First-principles data

Fr3Sb2Cl9 (space group P-3m1) | r²SCAN+rVV10 | volume per atom: 33 A^3/atom
Pu3AlTl2O12 (space group C2/m) | HSE06 | computed lowest direct bandgap: 2.41 eV
IrLa4Si3 (space group Pmm2) | r2SCAN | mean Bader basin volume V_Bader of La: 24.8 Å^3 | mean Bader basin volume V_Bader of Ir: 30.0 Å^3 | mean Bader basin volume V_Bader of Si: 25.3 Å^3
Pd4TiZrHfP4 (space group Pm) | r2SCAN | plasma energy: 0.91 eV | rms band velocity at the Fermi level: 2.15 ×10⁵ m/s | λ × ρ0: 141 ×10⁻¹⁶ Ω m² | lowest free-carrier plasma energy: 0.68 eV | highest plasma frequency ωp in any direction: 1.06 eV | product of bulk resistivity and mean free path (ρ0λ) along the optimal axis: 107 ×10⁻¹⁶ Ω m²
Gd2MgRhO6 (space group P21/c) | r2SCAN | spontaneous magnetization: 1.31 T | spin polarization at the Fermi level: 100 %
CaB6O10 (calcium hexaborate) (space group P2_1/c) | r2SCAN | me*: 0.67 m_e
CeYCl5 (space group P21/m) | r²SCAN+U shifted to the HSE06 gap | refractive index n along [010] at λ = 589 nm: 1.62 | refractive index at 589 nm at 37° to the c axis: 1.90 | refractive index for 589 nm light polarised at an angle of 36° to the a-axis: 2.18
ordered Hg0.5Cd0.5Te (space group Cm) | r²SCAN+rVV10 | me* (DOS): 0.034 m_e | effective DOS Nc (T = 300 K): 1.6e+17 cm^-3 | energy difference between the first and second conduction bands: 1.04 eV | effective mass (holes): 0.54 m_e | hole DOS mass mdh: 1.3 m_e | VB effective density of states at 300 K: 3.7e+19 cm^-3
Na3Th2NpN6 (space group C2/m) | r2SCAN | energy offset between the first and second valence bands: 0.56 eV
Rh2PdSi2 (space group P4/mbm) | r2SCAN | volume-normalised absorption cross-section of a small spherical particle in water over 400–700 nm: 19 μm²/μm³ | volume-normalised absorption cross-section of a small spherical particle in water over 700–1350 nm: 6.9 μm²/μm³
FeBAs2O6 (space group C2/c) | r²SCAN+U+rVV10 | avg. spin mag. moment per Fe (own + induced): 5 μB
C6H6CdN4 (space group P-1) | r²SCAN+rVV10 shifted to the HSE06 gap | photon energy hν at the 1 per micron onset of direct absorption: 5.83 eV | computed E_onset − Eg: 0.18 eV | photon energy hν at the 10 per micron onset of direct absorption: 5.97 eV | direct absorption coefficient at 589 nm: 0.00 per μm | theoretical maximum power conversion efficiency of a 0.5 μm thick solar cell from direct absorption: 0.0 %
Al2ScY (space group P4/mmm) | r2SCAN | imaginary part of the dielectric constant due to interband transitions at 3 eV: 16 | imaginary part of the dielectric constant due to interband transitions at 5 eV: 4.9
Pb8InRb5 (space group R-3m) | r2SCAN | elastic modulus c11: 26.3 GPa | elastic modulus c12: 8.9 GPa | elastic modulus c13: 6.9 GPa | elastic modulus c33: 35.2 GPa | elastic modulus c44: 4.7 GPa | elastic modulus c14: 2.1 GPa
PtCa2Li3O6 (space group C2/m) | r2SCAN | magnetic moment per atom: 0.1 Bohr magnetons per atom
Ca2MnV2O8·2H2O (space group P-1) | r²SCAN+U shifted to the HSE06 gap | photon energy hν at the 1 per micron onset of direct absorption: 3.67 eV | computed E_onset − Eg: 0.16 eV | photon energy hν at the 10 per micron onset of direct absorption: 3.77 eV | direct absorption coefficient at 589 nm: 0.00 per μm | theoretical maximum power conversion efficiency of a 0.5 μm thick solar cell from direct absorption: 0.6 %